When the reaction Al* + F* + CH3COOH(g) → Al(CH3COO)* + HF(g) at a top Al atom (originally bonded to 6 F) on 6-fold site of α-AlF3(01-12) (1.92 nm² surface cell) is calculated with r2SCAN+rVV10 (remark: not checked against measurements), the reaction energy of the ligand's uptake is -1.26 eV.
We ran rev-vdW-DF2//r2SCAN+rVV10 on the reaction Zn(PMe3)* + PMe3(g) → Zn(PMe3)2* at the added Zn atom (originally bonded to 5 F) on ZnF2(110) with one added ZnF2 unit (1.65 nm² cell) (remark: not checked against measurements; a state may be metastable) and found that its reaction energy of the ligand's uptake is -1.10 eV.
We ran ωB97M-V//r2SCAN+rVV10 on the reaction Al(CF3COO)* + F* + CF3COOH(g) → Al(CF3COO)2* + HF(g) at a top Al atom (originally bonded to 3 F and 3 O) on surface-fluorinated α-Al2O3(0001), 10.2 F nm⁻² (reconstructed surface, 1.37 nm² cell) (remark: not checked against measurements; the surface has many rebuilt forms, and lower ones may exist) and found that its reaction energy of the ligand's uptake is -0.32 eV.
We ran HSE06-D3(BJ)//r2SCAN+rVV10 on the reaction Ga(NMe2)2* + F* + Ga(NMe2)3(g) → Ga(NMe2)3* + GaF(NMe2)2(g) at the added Ga atom (originally bonded to 6 F) on GaF3(01-12) with one added GaF3 unit (2.01 nm² cell) (remark: not checked against measurements; a state may be metastable) and found that its reaction energy of the ligand's uptake is 0.15 eV.
When the reaction Ti(dmae)* + Hdmae(g) → Ti(dmae)2* + H* (on O) (dmae = 2-dimethylaminoethoxide) at a top Ti atom (originally bonded to 5 O) on adsorbate-free rutile-type TiO2(110) (1.15 nm² surface cell) is calculated with rev-vdW-DF2//r2SCAN+rVV10 (remark: not checked against measurements; a state may be metastable; crowded by its periodic images; sensitive to the slab's thickness), the reaction energy of the ligand's uptake is -0.35 eV.
When the reaction ZrH* + F* + SiH4(g) → ZrH2* + SiH3F(g) at a top Zr atom (originally bonded to 6 F) on β-ZrF4(-111) (1.80 nm² cell) is calculated with HSE06-D3(BJ)//r2SCAN+rVV10 (remark: not checked against measurements), the reaction energy of the ligand's uptake is 0.73 eV.
When the reaction YI* + F* + SiI4(g) → YI2* + SiFI3(g) at a top Y atom (originally bonded to 8 F) on (010)-oriented YF3 surface (1.66 nm² surface cell) is calculated with HSE06-D3(BJ)//r2SCAN+rVV10 (remark: not checked against measurements), the reaction energy of the ligand's uptake is -0.43 eV.
When the reaction Ga* + F* + SiI4(g) → GaI* + SiFI3(g) at a top Ga atom (originally bonded to 3 N and 3 F) on GaN(0001) with 0.75 ML F (relative to top-layer Ga) (1.40 nm² surface cell) is calculated with RPBE//r2SCAN+rVV10 (remark: not checked against measurements; the polar slab has an unscreened field), the reaction energy of the ligand's uptake is -1.11 eV.
We ran RPBE//r2SCAN+rVV10 on the reaction Zr(OCH3)* + F* + Si(CH3)3(OCH3)(g) → Zr(OCH3)2* + SiF(CH3)3(g) at a top Zr atom (originally bonded to 6 F) on ZrF4 in the amorphous phase (1.39 nm² surface cell) (remark: not checked against measurements; one site of one small amorphous model) and found that its reaction energy of the ligand's uptake is -0.11 eV.
When the reaction Cu(CO)* + CO(g) → Cu(CO)2* at a top Cu atom (originally bonded to 3 Br) on CuBr(110) (1.78 nm² cell) is calculated with RPBE//r2SCAN+rVV10 (remark: not checked against measurements; a state may be metastable; the whole slab distorted, so it may not be the real surface), the reaction energy of the ligand's uptake is -0.37 eV.
When the reaction Ni* + pyridine(g) → Ni(py)* (py = pyridine) at a top Ni atom (originally bonded to 5 F) on (110)-oriented NiF2 surface (1.20 nm² surface cell) is calculated with rev-vdW-DF2//r2SCAN+rVV10 (remark: not checked against measurements), the reaction energy of the ligand's uptake is -1.85 eV.
We ran HSE06-D3(BJ)//r2SCAN+rVV10 on the reaction CuCl(PMe3)* + PMe3(g) → CuCl(PMe3)2* at a top Cu atom (originally bonded to 1 O) on unpassivated Cu2O(111) surface (1.24 nm² surface cell) (remark: not checked against measurements; a state may be metastable; its electronic state is in doubt) and found that its reaction energy of the ligand's uptake is -1.23 eV.